We ran MACE-MPA-0 (machine-learned potential) on trigonal Hf2CoCu3Al2 (space group P3m1) and found that its B0 is 141 GPa. When MgLa3Mn (space group Pm-3m) is calculated with r2SCAN-L, the formation energy per atom is 0.1 eV/atom. We ran hybrid DFT (HSE06) on monoclinic Cs4Se2TeS3 (space group Cc) (P1 configuration, 38% heteroatomic pairs) (remark: doubtful: a label or description may not fit the structure that was computed) and found that its formation energy per atom is -0.9 eV/atom. When tetragonal HfRh4Cu2Si (space group P4/mmm) is calculated with DFT (PBEsol), the density of states within about 0.2 eV of the Fermi energy is 0.574 states/eV per atom, the Voigt–Reuss–Hill shear modulus is 76.63 GPa, the Young's modulus E in the Hill approximation is 206.7 GPa, the single-crystal elastic constant C11 is 334.1 GPa, the single-crystal elastic constant C12 is 135.1 GPa and the single-crystal elastic constant C13 is 212.0 GPa. When cubic barium vanadium sulfide (space group Pm-3m) (P = 2 GPa) is calculated with DFT (r2SCAN) (remark: doubtful), the largest atomic spin magnetic moment is 1.142 μB. We ran vdW-DF2 on tetragonal MgCoGe (space group P4/nmm) and found that its formation energy per atom is -0.1 eV/atom. When tetragonal SrCaS4 (space group P4/nbm) is calculated with hybrid DFT (HSE06), the calculated energy band gap is 2.3 eV. We ran DFT (PBEsol) on rhombohedral RbLaSe2 (space group R-3m) (remark: without LO-TO splitting) and found that its maximum zone-center phonon frequency (no LO-TO splitting) is 163 cm^-1.